* AlTaC2 (P3m1, trigonal), Si_Al, substitution level 1/9: DFT-PBEsol substitution energy E_sub 0.21 eV
* MgCdZn2Te4 (R3m, rhombohedral), neutral V_Mg, supercell of 32 atoms: DFT-PBEsol (remark: doubtful) total magnetization of the cell 0.351 Bohr magnetons, highest spin moment of any atom 0.050 Bohr magnetons
* PdNiGe (P4/nmm), Au substituting for Ni, 1 in 8: DFT-PBEsol average DOS within approximately ±0.4 eV of the Fermi level 0.328 states/eV per atom
* BaSrMg2In6 (C222): DFT (LDA) (remark: doubtful: it includes the strain energy of another functional's geometry) mixing enthalpy with respect to I-4m2 SrMgIn3 and I-4m2 BaMgIn3 2.559 meV/atom
* AgHg2BS4 (Pmn2_1, orthorhombic), Tl_Hg, substitution level 1/8: DFT-r2SCAN computed widest gap in the density of states around E_F 0.358 eV, computed occupied-unoccupied gap 0.000 eV
* phosphorus(V) bromide (Pbcm, orthorhombic): PBEsol+D3 (remark: doubtful: it includes the strain energy of another functional's geometry) ΔH_f -0.60 eV atom⁻¹ [measured: formation enthalpy = -269.9 kJ/mol (298.15 K)]
* ScHf2Si2 (100) surface (P4/mbm, tetragonal), t_film = 10.5 Å: DFT-PBEsol average DOS within approximately ±0.2 eV of the Fermi level 1.046 states/eV per atom
* HgZnSe2 (010) surface (Cm, monoclinic), t_film = 8.3 Å: HISS computed E_g^dir 2.195 eV
* Hf2Zr2N3 (P-1, triclinic), neutral V_Zr, supercell of 28 atoms: DFT-HSE06 average DOS within approximately ±0.4 eV of the Fermi level 0.276 states/eV per atom
* Bi2InS4I (010) surface (C2/m, monoclinic), t_film = 3.9 Å: DFT-HSE06 computed E_g^dir 3.011 eV
* GeSbSe (C2/m, monoclinic), sheet, 2 monolayers: r²SCAN+D3(BJ) energy of cleavage 0.38 J m-2
* PtCoO2 (R-3m, rhombohedral), Ga_Pt, substitution level 1/7: DFT-HSE06 (remark: doubtful) average DOS within approximately ±0.4 eV of the Fermi level 0.065 states/eV per atom
* Zn3Al3As2PS3 (Cm, monoclinic): PET-OMat-S (machine-learned potential) G_VRH 37.49 GPa, E_VRH 94.84 GPa, max. Γ phonon freq. (computed cell) 431.1 cm⁻¹, mixing enthalpy with respect to R3m ZnAlAsS and R3m ZnAlPS -0.083 meV/atom, Poisson's ratio (Hill) 0.265, aggregate compressional wave velocity V_P 5.727 km/s
* Zn2CdS3 (Cmc21), (110) surface, 11.7 Å film: DFT (LDA) ionization energy 6.10 eV
* MoPd5 (Cmmm, orthorhombic), neutral V_Mo, supercell of 36 atoms: DFT-r2SCAN average outward displacement of the defect's nearest neighbors 0.011 Å, maximum atomic displacement in the host lattice 0.068 Å
* Zr2CoZn (P4/mmm), Ti substituting for Zr, 1 in 16: PBEsol+DMFT largest persistent d-electron local moment in the paramagnet 0.519 Bohr magnetons, largest unscreened (instantaneous) d-shell local moment 1.662 Bohr magnetons
* Cu2CdSiS4 (Pmn2_1, orthorhombic), Co_Cd, substitution level 1/4: DFT-PBEsol substitution energy E_sub 1.15 eV
* BaRh2Sn (P6_3/mmc, hexagonal): BLYP average DOS within approximately ±0.2 eV of the Fermi level 0.677 states/eV per atom
* Mg7Y3Ru (P6_3/mmc, hexagonal), Ni_Ru, substitution level 1/4: DFT-HSE06 substitution energy E_sub 0.45 eV
* Pd3Te2Se2 (Cm, monoclinic): DFT-HSE06 average DOS within approximately ±0.4 eV of the Fermi level 0.372 states/eV per atom, mixing enthalpy with respect to C2/m Pd3Te4 and C2/m Pd3Se4 6.216 meV/atom
* SrSnS3 (Cmcm, orthorhombic), neutral Sr_i, 30-atom simulation cell, with respect to the elemental phases: optB86b-vdW (remark: doubtful: it includes the strain energy of another functional's geometry) ΔE_f -0.40 eV
* Ti2HgCl4 (C2/m, monoclinic), Br_Cl (site 2 of 2), doped with 25% bromine: r²SCAN+D3(BJ) computed widest gap in the density of states around E_F 0.246 eV, computed occupied-unoccupied gap 0.246 eV
* Hf2Zr3Se7Te3 (P1, triclinic), P_Se (site 4 of 7), substitution level 1/14: DFT-r2SCAN (remark: doubtful: it includes the strain energy of another functional's geometry) substitution energy E_sub 1.76 eV
* Ba3NF3 (010) surface (P2_1/m, monoclinic), t_film = 4.0 Å: DFT-r2SCAN EA 0.91 eV
* BiTeO4 (Cc, monoclinic), neutral V_O (site 3 of 8), supercell of 24 atoms: MS0 computed widest gap in the density of states around E_F 2.304 eV, computed occupied-unoccupied gap 2.304 eV
* Ni8Pd2AlGa5 (I4/mmm, tetragonal): DFT-PBEsol ΔH_f -0.44 eV atom⁻¹
* Ge3O4 (010) surface (Pbam, orthorhombic), t_film = 12.5 Å: DFT-HSE06 mean nearest-neighbour distance 1.904 Å, film thickness measured between the outermost atomic centers 11.06 Å, minimum interatomic distance 1.797 Å
* Ca5Ir3S9O3 (P-62m): DFT-r2SCAN (remark: doubtful) volume 20.0 Å³ per atom
* SrMg5Bi4 (P-3m1), neutral Mg-on-Sr antisite, 40-atom cell, from the pure elements: PET-OMAD-S (machine-learned potential) ΔE_f 2.09 eV
* CaSi2O5 (P-1): r²SCAN+D3(BJ) computed widest gap in the density of states around E_F 5.964 eV, computed occupied-unoccupied gap 5.964 eV
* Cd7S6Se (R3m, rhombohedral): DFT-PBEsol computed widest gap in the density of states around E_F 0.656 eV, computed occupied-unoccupied gap 0.656 eV
* BiTeS (010) surface (C2/m, monoclinic), t_film = 4.3 Å: DFT-HSE06 ionization energy 4.73 eV